Tricarbonyl(trimethylenemethane)ruthenium adsorbed on a full inhibitor layer of 3-hexyne (bound by hexyne + H* → C6H11*; 2.5 per nm²) on amorphous HfO2 with 6.7 OH per nm² (1.19 nm² cell, gas at 10 Pa) was studied in transition-state theory on ωB97M-V//r2SCAN+rVV10 (remark: not checked against measurements; one patch of a glass that a learned potential made; with estimated vibrations), where its log10 of the equilibrium fractional coverage by the intact molecule at 250 °C, ignoring reactions equals -8.4. An O atom (bonded to 2 In, 1 Ga and 1 Zn; 2.93 Å from the defect) at an O vacancy holding one H (charge -1; as H on metal; the missing O was bonded to 2 In and 2 Zn; nearest metals Zn at 1.8 Å, In at 2.1 Å, Zn at 2.1 Å, In at 2.4 Å and Ga at 3.3 Å) in InGaZnO4 quenched into the amorphous state at 270 K ps⁻¹ was studied in r2SCAN (remark: such values missed their lab check; a learned potential made the glass; it may ionize in a larger cell; metals trap two of the electrons, and in HSE06 such forms are almost never as stable as charge +1), where its NQCC C_Q for ¹⁷O equals -1.93 MHz and its η (EFG) equals 0.54. Within a mean-field microkinetic model on optB88-vdW//rev-vdW-DF2 (worse than guessing on published processes), thermal ALD growth of Rh on the Rh(111) surface by alternating (η5-C5H5)Rh(η4-C4H6) and H2 pulses (doses: 10 Pa for 2 s then 100 Pa for 10 s, with 5 s purges) (remark: this model missed its lab check; the precursor already loosens a ligand as it lands; the model has no sink for the precursor's carbon, so any that stays limits growth; self-limited growth, with solid C favoured) is found to have a net areal density of Rh atoms added per cycle at 200 °C of 0.21 atoms/nm² and a net areal density of Rh atoms added per cycle at 300 °C of 1.8 atoms/nm². Within HSE06-D3(BJ)//r2SCAN+rVV10, the reaction [C2H3O2]* + Ru(dmbd)(CO)3 → [C2H3O2]Ru(dmbd)(CO)2* + CO (Ru(dmbd)(CO)3 = tricarbonyl(2,3-dimethylbutadiene)ruthenium) at a full inhibitor layer of acetic acid (bound by AcOH + OH* → C2H3O2* + H2O; 3.4 per nm²), less one molecule per cell, on OH-terminated amorphous SiO2 (4.1 OH nm⁻²) (1.45 nm² cell) (remark: not checked against measurements; one patch of a glass that a learned potential made; the slab has a lower form) is found to have an E(adsorbed products) − E(separated reactants) of 0.62 eV and a reaction energy from the separated reactants to the separated products of 0.82 eV. a 5-atom Ru cluster on Ru(0001) (unreacted with the surface) was studied in PBEsol (remark: the same calculation in r2SCAN+rVV10 missed its lab check), where its energy of the heaped or upright form less the flat-lying form equals 1.59 eV. Within rev-vdW-DF2//PBE0-D3(BJ), the gas-phase reaction SiH3N(CH3)2 → HN(CH3)2 + SiH2 (remark: not checked against measurements) is found to have a ΔH_rxn at 298 K of 267.9 kJ/mol. P on O's site in β-Ga2O3 (C2/m) (charge +1, on the O site with 3 Ga at 1.84 to 1.94 Å) was studied in r2SCAN (remark: such values missed their lab check, which had only other elements), where its average initial-state Ga 2p core-level shift (CLS, binding-energy scale) from pristine bulk for 2 atoms in the shell 2.2 Å from the defect center, lower in value of the shell's 2 environments equals 0.50 eV, its Ga 2p BE shift vs. defect-free bulk in the initial-state approximation (single atom 2.2 Å from the defect centre, higher-valued of 2 environments at this distance) equals 0.62 eV, its initial-state Ga 2p core-level binding-energy shift relative to the perfect crystal, averaged over 2 atoms 3.0 Å from the defect center equals 0.80 eV and its initial-state ΔBE(Ga 2p) vs. defect-free crystal (single atom at r = 3.3 Å from defect center) equals 0.79 eV. Within ωB97X-D3(BJ), the gas-phase ligand exchange TiI4 + SiH2Cl2 → TiHI3 + SiHCl2I is found to have a r(Ti–H) for the bond formed in the first product of 1.65 angstrom, a Mayer bond order (MBO) of the newly formed Ti–H bond in the first product of 0.97, a Hirshfeld charge q(Ti) in the first product of 0.24 e, a length of the new silicon–iodine bond in the second reaction product of 2.40 angstrom, a Si-I Mayer BO (bond formed, product 2) of 1.21 and a Si Hirshfeld charge (product 2) of 0.30 e.